Computed values

| formula | space group | system | functional | remark | result |
|---|---|---|---|---|---|
| a-SiO₂ with 4.1 OH/nm² | - | reaction O-Si(nPr)Cl2* + H2O → O-Si(nPr)Cl(OH)* + HCl (co-reactant's ligand exchange; following O-H* + Si(nPr)Cl3 → O-Si(nPr)Cl2* + HCl; the grafted Si is bonded to one O of the surface), 1.45 nm² cell | ωB97M-V//r2SCAN+rVV10 | not checked against measurements; one patch of a glass that a learned potential made | adsorption energy before reaction (negative if bound) -0.53 eV; reaction energy (from the separated reactants to the separated products) -0.17 eV; reaction energy (from the separated reactants to the adsorbed products, before desorption) -0.35 eV; desorption energy of the gaseous product 0.19 eV |
| shorted capacitor of polar (Pca21) Hf0.5Zr0.5O2 (001) on W(110) and under Mo(110) | - | 8 cation planes thick, ordered alloy, bcc W and bcc Mo strained to fit the film, abrupt single-domain model, polarization counted from cubic fluorite, polarized away from the top interface, at the interface that the polarization points away from | r2SCAN+rVV10 | not checked against measurements | distance from the film's outermost cations to the electrode's first plane 2.80 Å; buckling of the electrode's first plane 0.28 Å; Bader charge of the nearer half of the electrode 3.13 e/nm²; mean Bader charge of the film's outermost O -1.24 e; greatest height of the film's O beyond its outermost cations 1.49 Å |
| hydrogen interstitial (H_i) in low-density amorphous InGaZnO₄, density 5.24 g/cc | - | 168-atom sample no. 6 | HSE06 (relaxed in HSE06) + transition-state theory with r2SCAN prefactors | a learned potential made the glass; the activation energy is too high, to judge by measurements | log10 of the defect's diffusivity in cm²/s (at 100 °C, Fermi level at the conduction band minimum, with trapping at charge -1) -20.9; log10 of the defect's diffusivity in cm²/s (at 200 °C, Fermi level at the conduction band minimum, with trapping at charge -1) -16.8; log10 of the defect's diffusivity in cm²/s (at 300 °C, Fermi level at the conduction band minimum, with trapping at charge -1) -14.1; log10 of the defect's diffusivity in cm²/s (at 400 °C, Fermi level at the conduction band minimum, with trapping at charge -1) -12.2 |
| zinc blende InAs | F-43m, No. 216 | hydrogen in an interstitial position (Hᵢ), charge +1 | DFT-HSE06 | rough, as an atom is too loosely held to be harmonic | stretching force constant between H and As (the nearest As) 15.1 eV/Å²; stretching force constant between H and In (the nearest In) 0.5 eV/Å²; stretching force constant between H and In (the 2nd to 4th nearest In) 0.0 eV/Å² |
| the reaction CHCHCHCHC* → CCHCHCHC* + H* on Co(0001) | - | - | harmonic transition-state theory on rev-vdW-DF2 | this method missed its lab check on barriers | log10 of the forward rate constant in s⁻¹ (200 °C) 11.5; log10 of the forward rate constant in s⁻¹ (300 °C) 11.9; log10 of the forward rate constant in s⁻¹ (400 °C) 12.1; log10 of the backward rate constant in s⁻¹ (300 °C, per site at unit coverages) 8.0 |
| amorphous 5:1:6 indium-gallium-zinc oxide | - | metal with a share of the trapped electrons at an O vacancy holding one H (charge -1; with two electrons trapped on metals) | r2SCAN ΔSCF | not checked against measurements; a learned potential made the glass; without the cell's charged background, about 0.2 eV higher per unit of positive charge; most sites may ionize in a larger cell; most sites are probably less stable than at charge +1 | core-level Zn 2p binding-energy shift (relative to its element's mean in the defect-free film, mean over 5 sites where that is Zn) -0.25 eV; core-level Zn 2p binding-energy shift (relative to its element's mean in the defect-free film, lowest of 5 sites where that is Zn) -0.50 eV; core-level Zn 2p binding-energy shift (relative to its element's mean in the defect-free film, highest of 5 sites where that is Zn) 0.00 eV |
| gaseous ScCp2Cl | - | - | PBE0-D3(BJ) | - | dipole moment 3.43 D; HOMO energy -6.55 eV; theoretical HOMO-LUMO gap 4.78 eV; zero-point energy 446.6 kJ/mol; standard entropy at 298 K 444 J/(mol K) |
| a free-standing (010) film of 6 cation layers cut from monoclinic (P21/c) HfO2 | - | at +1.5% biaxial strain, bare | HSE06 on r2SCAN+rVV10 geometries | not checked against measurements; the k-mesh can miss a band edge | electron affinity (from the bulk band edge, mean of both faces) 3.30 eV |
| dissociative electron attachment to gas-phase OsF₅ yielding OsF₄⁻ + F | - | - | B2GP-PLYP-D3(BJ)//ωB97X-D3(BJ) | not checked against measurements | thermochemical threshold energy at 0 K -0.88 eV |
| bare RuAl(110) surface | - | etch step ClF3(g) → Cl (on 1 Al and 2 Ru) + F (on 1 Al and 2 Ru) + F (on 1 Ru) + F (on 2 Al) (ClF3 breaking its Cl-F bond), 1.00 nm² cell | r2SCAN+rVV10 | not checked against measurements; r2SCAN+rVV10's magnetism here may be an artefact | reaction energy (from the separated reactants to the product) -10.35 eV |
| protonolysis reaction Al(CH₃)₂Cl(g) + HCOOH(g) → Al(HCOO)(CH₃)₂(g) + HCl(g) | - | - | r2SCAN-D4//ωB97X-D3(BJ) | the same calculation in ωB97M-V missed its lab check on activation energies | activation enthalpy at 298 K (from separated reactants, singlet path) -22.8 kJ/mol |
| the gas-phase reaction Cr(CO)5(PF3) → Cr(CO)4(PF3) + CO | - | - | ωB97M(2)//PBE0-D3(BJ) | this method missed its lab check | bond dissociation enthalpy at 298 K 195.4 kJ/mol |
| Al₂O₃ | - | recoil event initiated on the aluminum sublattice, corundum structure, bonded to 6 O, 190-atom cell at 0 K, kicked along [1 -0.12 -0.88 -0.05], 38° from pointing at a bonded neighbour, on a line that passes 0.8 Å from the Al atom 2.7 Å ahead, one trajectory after a recoil of 81 eV | HSE06 on r2SCAN geometries | not checked against measurements | potential energy over the perfect crystal's (at the trajectory's highest frame) 54.34 eV |
| AlH(CH₃)Cl* → Al(CH₃)Cl* + H* on the Al-terminated Al₃Ti(110) surface | - | - | harmonic transition-state theory on optB88-vdW//rev-vdW-DF2 | the same calculation in rev-vdW-DF2 missed its lab check on barriers | log10 of the forward rate constant in s⁻¹ (200 °C) 9.9; log10 of the forward rate constant in s⁻¹ (300 °C) 10.5; log10 of the forward rate constant in s⁻¹ (400 °C) 11.0; log10 of the backward rate constant in s⁻¹ (300 °C, per site at unit coverages) 10.6; log10 of the reaction probability per collision from the gas (300 °C) 0.0 |
| Al on the Si site at the (131) twin boundary in C54 TiSi₂ | - | substituting for Si 1.5 Å from the boundary plane, one solute atom per 0.73 nm², with a the shortest axis and c the longest | DFT-r2SCAN | not checked against measurements | segregation energy from a substitutional site in bulk TiSi2 (negative if bound) -0.15 eV |
| 4H-SiC(0001), with one H on each top Si atom, after replacing 6.1 H per nm² by F | - | reaction H(surface) + 1/2 F2(g) → F(surface) + 1/2 H2(g), 0.98 nm² cell | HSE06//r2SCAN+rVV10 | r2SCAN+rVV10 missed its lab check on metals; on the hexagonally stacked one of this polytype's two terraces | mean reaction energy (from zero up to this coverage) -4.05 eV |